DFT results

| formula | case | functional | remark | Hf 4f7/2 binding energy shift relative to the substrate peak [eV] |
|---|---|---|---|---|
| hydroxylated monoclinic HfO2(001), with 7.6 bridging OH per nm² | surface Hf atom (bonded to 6 O, and to Cl of the adsorbate; 1.1 Å below the adsorbate-free surface's top heavy atom) beside the adsorbed product of the step O-H* + AlCl3 → O-AlCl2* + HCl, coverage 0.95 per nm² | PBEsol ΔSCF on r2SCAN+rVV10 geometries | its lab check passed, but had no case like this; the product may have lower forms; less sure for a transition metal in a compound | 0.02 |